Calculated properties

KRbN6 (I422)
functional: r2SCAN meta-GGA
aggregate shear-wave velocity VS: 2.182 km/s
Debye temperature from elastic constants: 278.9 K

ScZr4Ru5 (P4/mmm), (110) surface, 9.1 Å film
functional: GGA-PBEsol
average DOS within approximately ±0.2 eV of the Fermi level: 0.881 states/eV per atom

Co4Hf3Si4 (Immm)
functional: AM05
average DOS within approximately ±0.4 eV of the Fermi level: 0.649 states/eV per atom

RhLa6Sb2 (P31m), neutral rhodium self-interstitial (Rh_i), 27-atom cell
functional: GGA-PBEsol
average DOS within approximately ±0.4 eV of the Fermi level: 1.019 states/eV per atom

PdPt2NiGe2 (P3m1), (11-20) surface, 4.0 Å film
functional: HSE06 hybrid DFT
average DOS within approximately ±0.2 eV of the Fermi level: 0.266 states/eV per atom

Ir4MgSr2Ge3 (P-4m2), neutral interstitial carbon atom (C_i), 30-atom cell, from the pure elements
functional: optB88-vdW
remark: doubtful: it includes the strain energy of another functional's geometry
defect formation enthalpy ΔHf: 2.01 eV

Cd6STe5 (P3m1), neutral Cd vacancy (site 4 of 6), 36-atom cell
functional: HISS
calculated largest gap near EF: 1.039 eV
calculated HOMO-LUMO energy gap ΔEHL: 0.000 eV
largest atomic spin magnetic moment: 0.123 μ_B

LiRbBr2 (001) surface (P4/nmm), 9.6 Å film
functional: r2SCAN meta-GGA
electron affinity χ: 1.29 eV

RhFeSe2 (P-4m2), 2D slab, 2 layers
functional: r2SCAN+D3(BJ)
average DOS within approximately ±0.2 eV of the Fermi level: 0.411 states/eV per atom

Heusler InPd2Gd
functional: MS-B86bl
net magnetic moment μ: 1.81 μB per atom

RuTa15 (Pm-3m), neutral tantalum vacancy defect (VTa) (site 1 of 4), 32-atom cell, Ru-rich
functional: GGA-PBEsol
remark: doubtful
defect formation enthalpy ΔHf: 3.60 eV

Zn3HgSe4 (Cm), aluminum substitutional on mercury (AlHg) (site 2 of 2), 25% Al
functional: r2SCAN meta-GGA
unit cell dimension a: 13.57 Å
b: 4.065 Å
unit-cell parameter c: 14.24 Å
average nearest-neighbor distance at the 4-coordinate dopant site: 2.410 Å
relative variation of the volume per atom: -0.446 %

Heusler InPd2Sc, platinum substitutional on palladium (PtPd), 1 in 16
functional: PET-OMat-S (machine-learned potential)
substitution energy: -0.28 eV

AlWTaTi (110) surface (P4mm), 11.5 Å film
functional: HSE06 hybrid DFT
work function Φ: 4.88 eV

RuAsTe (001) surface (P21/c), 5.9 Å film
functional: optB88-vdW
remark: doubtful
work function Φ: 4.98 eV

Ni3Rh3Zr2 (Pmmm)
functional: r2SCAN meta-GGA
net magnetic moment μ: 0.21 μB per atom

PdRb2I6 (101) surface (I4/m), 19.0 Å film
functional: LAK
remark: doubtful: it includes the strain energy of another functional's geometry
surface formation energy: 0.11 J/m²

Sr4SnP (P4/mmm), neutral Sn-on-P antisite, 24-atom cell
functional: r2SCAN meta-GGA
avg. 1NN radial relaxation around the defect (+ outward, − inward): 0.082 Å
greatest distance moved by any host atom: 0.082 Å

Ru3CuAl6 (Amm2), neutral Al vacancy (site 2 of 6), 30-atom cell
functional: HSE06 hybrid DFT
average DOS within approximately ±0.4 eV of the Fermi level: 0.272 states/eV per atom

La3O4At (P4/mmm)
functional: GGA-PBEsol
calculated largest gap near EF: 2.851 eV
calculated HOMO-LUMO energy gap ΔEHL: 2.851 eV

Al2GaAu3 (P21/m), neutral gold on the gallium site (AuGa), 24-atom cell
functional: SCAN+rVV10
average DOS within approximately ±0.4 eV of the Fermi level: 0.273 states/eV per atom

PtSrTeO6 (11-20) surface (P312), 7.9 Å film
functional: HSE06 hybrid DFT
calculated minimum vertical band gap: 2.068 eV

Cu3Si (C2/m), neutral interstitial carbon atom (C_i), 32-atom cell, Cu-rich
functional: r2SCAN meta-GGA
remark: doubtful
defect formation enthalpy ΔHf: 2.81 eV

Al2CuO4 (Fddd), nickel substitutional on copper (NiCu), 1 in 4
functional: r2SCAN meta-GGA
remark: doubtful: the cells may differ in a second way, such as a distortion that only some of them made, so their differences needn't come from the stated change
average DOS within approximately ±0.4 eV of the Fermi level: 0.303 states/eV per atom

MoWO6 (Pm), 2D slab, 1 layer
functional: r2SCAN+rVV10
formation energy per atom: -2.14 eV atom⁻¹

ZnCa2O3 (010) surface (Immm), 14.0 Å film
functional: r2SCAN meta-GGA
calculated minimum vertical band gap: 3.186 eV

AlGa2Ca4 (R-3m)
functional: v2-sregTM
average DOS within approximately ±0.2 eV of the Fermi level: 0.534 states/eV per atom

La2InGe2 (P4/mbm), Pb substituting for In, 1 in 6
functional: r2SCAN meta-GGA
substitution energy: 0.04 eV

ilmenite-type TiMgO3, barium substitutional on magnesium (BaMg), 1 in 14
functional: mBEEF
remark: doubtful: it includes the strain energy of another functional's geometry
substitution energy: 2.20 eV

Cd5SeS2Te2 (Cm)
functional: HSE06 hybrid DFT
volume per atom: 29.8 A^3/atom

NbRbCs2OF5 (I4mm), tantalum substitutional on niobium (TaNb), 1 in 4
functional: GGA-PBEsol
remark: doubtful: a missing or small moment may come from starting with too little spin, or none
substitution energy: 0.06 eV

titanite-type AlCaSiO4F, indium substitutional on silicon (InSi), 1 in 4
functional: HSE06 hybrid DFT
calculated largest gap near EF: 4.322 eV
calculated HOMO-LUMO energy gap ΔEHL: 1.613 eV
total spin moment per cell: 1 μ_B
largest atomic spin magnetic moment: 0.443 μ_B